First-principles data

We ran rev-vdW-DF2 on Ag$_2$Sn$_2$SrZr (R3m) ((0001)-plane biaxial strain: +1.6%) and found that its electronic density of states near the Fermi level (within about 0.2 eV) is 0.210 states/eV per atom, its strain energy per atom is 4.621 meV atom⁻¹ and its mean in-plane stress σ$_∥$ (positive = tensile) is 1.757 GPa.

We ran LDA on TaHf4C2N3 (R-3m) and found that its electronic density of states near the Fermi level (within about 0.2 eV) is 0.284 states/eV per atom.

When Mn4Sn2CN (P-3m1) is calculated with SCAN, the electronic density of states near the Fermi level (within about 0.2 eV) is 0.589 states/eV per atom, the spin polarization around the Fermi energy is 18.94 % and the maximum spin magnetic moment on a single atom is 2.500 μ_B.

We ran SCAN on NiTa$_5$ (Cmmm) (at p = 7.5 GPa) and found that its electronic density of states near the Fermi level (within about 0.2 eV) is 0.834 states/eV per atom.

We ran AM05 on hcp La (P6$_3$/mmc) (remark: doubtful) and found that its electronic density of states near the Fermi level (within about 0.2 eV) is 1.867 states/eV per atom.

When T′-CuLa$_2$O$_4$ (I4/mmm) (at p = 2 GPa) is calculated with PBE+rVV10L (remark: doubtful), the electronic density of states near the Fermi level (within about 0.2 eV) is 0.148 states/eV per atom.

We ran rVV10 on PtS$_2$ (P6$_3$/mmc) and found that its electronic density of states near the Fermi level (within about 0.2 eV) is 0.690 states/eV per atom and its ΔE vs. 1T structure is 542.2 meV atom⁻¹.

We ran GGA-PBE on AgAl (P-6m2) and found that its electronic density of states near the Fermi level (within about 0.2 eV) is 0.255 states/eV per atom, its mean carrier speed at the Fermi energy is 10.09 10⁵ m/s, its direction-averaged Drude plasma frequency is 6.972 eV, its free-carrier plasma energy in the ab plane is 6.990 eV, its Drude plasma frequency for light polarized along c is 6.935 eV and its orientationally averaged ρλ figure of merit is 11.93 10⁻¹⁶ Ω m².

We ran PBEsol+D3(BJ) on InSb (P4/mmm) and found that its electronic density of states near the Fermi level (within about 0.2 eV) is 0.521 states/eV per atom and its mean carrier speed at the Fermi energy is 10.89 10⁵ m/s.

When CGa$_4$ (P$\bar{4}$3m) is calculated with GGA-PBE, the electronic density of states near the Fermi level (within about 0.2 eV) is 0.324 states/eV per atom.

When AlN$_4$Nb$_3$ (Pm$\bar{3}$m) is calculated with revPBE, the electronic density of states near the Fermi level (within about 0.2 eV) is 0.536 states/eV per atom.

When AlFe$_2$Rh (P4/mmm) is calculated with GGA-PBEsol, the electronic density of states near the Fermi level (within about 0.2 eV) is 0.768 states/eV per atom, the mean carrier speed at the Fermi energy is 2.786 10⁵ m/s, the spin polarization around the Fermi energy is 40.08 % and the maximum spin magnetic moment on a single atom is 2.069 μ_B.